GGA-PBEsol predicts that B<sub>2</sub>MnNb<sub>2</sub> (space group P4/mbm, #127) (remark: the magnetic order is undecided) has a magnetic moment per atom of 0.1 μ_B/atom.

r²SCAN gives Fe2CoGa5 (space group P4/mmm) a magnetic moment per atom of 0.4 μ_B/atom.

r²SCAN gives CoIr<sub>2</sub>Mn (space group P4/mmm, #123) (remark: the magnetic order is undecided) a magnetic moment per atom of 0.5 μ_B/atom.

r²SCAN predicts that BiN<sub>11</sub>Ti<sub>11</sub> (space group P4/nmm, #129) has a magnetic moment per atom of 0.0 μ_B/atom.

r²SCAN predicts that CsF<sub>14</sub>H<sub>4</sub>NSi (space group P1, #1) has a magnetic moment per atom of 0.0 μ_B/atom.

r²SCAN gives As<sub>2</sub>MnO<sub>4</sub> (space group P4<sub>2</sub>/mbc, #135) a magnetic moment per atom of 0.0 μ_B/atom.

r2SCAN+U gives O<sub>10</sub>Tc<sub>2</sub>V<sub>3</sub> (space group P4<sub>2</sub>/mnm, #136) a magnetic moment per atom of 0.0 μ_B/atom.

r2SCAN+U predicts that In<sub>2</sub>Ni<sub>2</sub>O<sub>5</sub> (space group C2/c, #15) has a magnetic moment per atom of 0.0 μ_B/atom.